## CsRb2LiF4 (space group Imm2)
r2SCAN+D3(BJ) results
direction-averaged hole mass mh (harmonic mean): 3.939 m_0

## TaNb2Mo2Rh (space group I4mm), at 12 GPa
r²SCAN results
remark: without LO-TO splitting
highest Γ-point phonon frequency: 280 1/cm

## Cd3HgZn2Te6 (space group Cm, #8), under biaxial strain of +2% in the (100) plane
r²SCAN results
computed lowest direct bandgap: 0.839 eV

## Ca2PdO4 (space group Cmmm)
GGA-PBEsol results
remark: without LO-TO splitting
highest Γ-point phonon frequency: 528 1/cm

## Ca3GeO5 (space group P-43m)
r²SCAN results
computed bandgap energy: 3.13 eV

## Sr6SiGeO2 (space group Imm2, #44), at p = 0.5 GPa
r²SCAN results
remark: without LO-TO splitting
highest Γ-point phonon frequency: 356 1/cm

## CaBiSbTiO6 (space group R3)
PBEsol+U results
average electron effective mass: 1.21 m_0

## ScNiF6 (space group R-3)
PBEsol+DMFT results
largest screened d-shell local moment in the paramagnetic phase: 2.813 μB
largest instantaneous d-shell magnetic moment: 2.842 μB

## GaAlBAs3 (space group P3m1, #156), at p = 7.5 GPa
r²SCAN results
volume per atom: 18.4 Å³/atom

## Hf3NbPd8 (space group Immm)
PET-MAD-S 1.6 (machine-learned potential) results
compression modulus: 165 GPa

## Ca2HgO3 (space group R-3m, #166), in the unit cell of Cd2HgO3
SevenNet-0 (machine-learned potential) results
frequency of the lowest Γ-point optical mode (negative values denote imaginary frequencies): 81.86 1/cm

## ZnCdSi2P3As (space group P1)
HSE results
computed bandgap energy: 2.03 eV

## Sn2V2CGe3 (space group Pmm2), on the lattice of Sn2Si2CGe3
r²SCAN results
remark: doubtful; without LO-TO splitting
highest Γ-point phonon frequency: 543 1/cm

## KAuSe2O8 (space group P-1, #2), in the unit cell of RbAuSe2O8
PBE0 results
computed lowest direct bandgap: 4.575 eV

## Ga4As2BiP (space group I-4, #82), under biaxial strain of -0.8% in the (110) plane
HSE results
computed bandgap energy: 0.74 eV

## LaPdO4 (space group P-1, #2)
HSE results
arithmetic mean of the Voigt and Reuss shear moduli: 37.78 GPa
Hill-averaged Young's modulus: 99.35 GPa
isotropic Poisson ratio (VRH): 0.315
longitudinal sound velocity vl (polycrystalline): 4.815 km/s
aggregate shear-wave velocity VS: 2.502 km/s
θD from elastic constants: 344.4 K

## Sr2Sc (space group I4/mmm, #139)
GGA-PBEsol results
longitudinal sound velocity vl (polycrystalline): 3.254 km/s
aggregate shear-wave velocity VS: 1.857 km/s
θD from elastic constants: 180.7 K

## TaWInC (space group P-6m2, #187)
HSE results
volume per atom: 15.1 Å³/atom

## CaF2-type cobalt disilicide, [110], [001] shear strain component = +2.25%
GGA-PBEsol results
remark: without LO-TO splitting
highest Γ-point phonon frequency: 350 1/cm

## CdZn2SSe2 (space group Cm, #8)
HSE results
computed lowest direct bandgap: 2.125 eV

## In2Al2NSb3 (space group P3m1)
SCAN+rVV10 results
ΔEf: 0.08 eV atom⁻¹

## Cd5Cu (space group P-3m1, #164)
GGA-PBEsol results
D(E) averaged from about 0.2 eV below to about 0.2 eV above EF: 0.297 states/eV per atom
elastic stiffness c11: 66.85 GPa
elastic stiffness c12: 74.65 GPa
elastic stiffness c13: 60.31 GPa
elastic stiffness c33: 77.13 GPa
elastic stiffness c44: 15.91 GPa

## AgBC4PN3 (space group R3m)
PBEsol+D3(BJ) results
remark: doubtful: it includes the strain energy of another functional's geometry
mixing energy relative to AgBC4N4 and AgBC4P4 in the P-43m structure: -28.18 meV/atom

## Hf2ZrTa3Cu2 (space group I4mm, #107)
GGA-PBEsol results
remark: doubtful: it relaxed to a cell whose proportions differ from the given one's by over 8%
volume per atom: 17.5 Å³/atom

## In5Al3As4Sb4 (space group R3m, #160)
PET-OMat-S (machine-learned potential) results
elastic stiffness c44: 21.12 GPa
isotropic Poisson ratio (VRH): 0.281
Vickers hardness (empirical model): 3.561 GPa
longitudinal sound velocity vl (polycrystalline): 3.978 km/s
aggregate shear-wave velocity VS: 2.196 km/s
θD from elastic constants: 232.9 K

## La2RuRhGe2 (space group P-4m2, #115)
PET-OMat-S (machine-learned potential) results
ΔEf: -0.77 eV atom⁻¹

## Nb3CN2 (space group Cm, #8)
GGA-PBEsol results
D(E) averaged from about 0.2 eV below to about 0.2 eV above EF: 0.434 states/eV per atom
arithmetic mean of the Voigt and Reuss shear moduli: 193.0 GPa
Hill-averaged Young's modulus: 482.0 GPa
direction-averaged Drude plasma frequency: 3.764 eV
⟨ρλ⟩ (orientational average): 13.54 10⁻¹⁶ Ω m²
isotropic Poisson ratio (VRH): 0.249

## Au3Cu (space group I4/mmm, #139)
HSE results
ΔEf: -0.04 eV atom⁻¹
experimental value: Au3Cu (phase not stated): formation enthalpy -16.1 kJ/mol (298 K)

## CdZn4SSe4 (space group R3m)
vdW-DF3-opt1 results
average electron effective mass: 0.08 m_0

## TiW2C2 (space group Immm, #71)
GGA-PBEsol results
θD from elastic constants: 513.2 K

## silica (SiO2) (space group P1, #1)
GGA-PBEsol results
static dielectric constant ε0: 3.5
experimental value: SiO2 (amorphous): static permittivity 3.75 (300 K)

## Cu3Sn2S2 (space group R-3m, #166), in the unit cell of Pd3Sn2S2
SG4 results
remark: doubtful
D(E) averaged from about 0.2 eV below to about 0.2 eV above EF: 0.471 states/eV per atom